Task: estimate the r²SCAN+rVV10 result for the (111) surface of EuBr2 (Pa-3).
Answer: ionization energy 3.78 eV

Task: estimate the DFT (r2SCAN) result for the (0001) surface of CsTa3O6 (P63/mcm) (remark: may be polar).
Answer: surface energy 0.62 J/m2